Ni3SnN(210) surface in Pm-3m, spin-paired calculation | DFT (r2SCAN) | E_surf 0.79 J/m^2
NiTh4N4(110) surface in I4/mmm, spin-paired calculation | DFT (r2SCAN) | E_surf 1.27 J/m^2
Ti4Mo2Fe7 in R-3m, (11-26) surface | DFT (r2SCAN) | E_surf 2.56 J/m^2
CuCr2S3Br(01-12) surface in R-3m | r2SCAN+rVV10 (remark: may be polar) | E_surf 0.88 J/m^2
V9In2Bi(10-12) surface in P-3c1 | DFT (r2SCAN) | E_surf 1.86 J/m^2
FeSc2AlO6 in P31m, (10-10) surface | r2SCAN+U | E_surf 1.33 J/m^2
Y2CrNiSi4(103) surface in Pmmn | DFT (r2SCAN) | E_surf 1.45 J/m^2
KTlBr4 in Pnna, (111) surface | r2SCAN+rVV10 | E_surf 0.19 J/m^2
α-quartz SiO2(01-11) surface in P3221 | DFT (r2SCAN) | E_surf 1.26 J/m^2; vs observed: SiO2 (quartz, P3121): mean surface energy 0.78 J/m² (powder)
BaFe2Ge2 in I4/mmm, (103) surface | DFT (r2SCAN) | E_surf 0.84 J/m^2
Mn2SiO5(001) surface in I41/a, differently terminated | DFT (r2SCAN) (remark: may be polar) | E_surf 2.59 J/m^2
LiLa3HfTiO9(1-13) surface in P-1 | DFT (r2SCAN) | E_surf 1.18 J/m^2
Mn3Ge(211) surface in Pm-3n | DFT (r2SCAN) | E_surf 1.10 J/m^2
CaB2O4(010) surface in P21 | DFT (r2SCAN) | E_surf 1.04 J/m^2
Co3Ni3C(10-10) surface in P31m | DFT-PBEsol | E_surf 2.50 J/m^2
MnFeF5(101) surface in Pnma | r2SCAN+U (remark: perhaps lowered by a distortion) | E_surf 0.40 J/m^2